First-principles data

Compound & Space group & Functional & Remark & InAl₂As₃–GaAl₂As₃ mixing energy (Imm2 endmembers as reference) [meV per atom] \\
\hline
InGaAl₄As₆ & Cm & SCAN & doubtful: it includes the strain energy of another functional's geometry & 3.144 \\
InGa₃Al₈As₁₂ & Cm & SCAN & doubtful: it includes the strain energy of another functional's geometry & 2.053 \\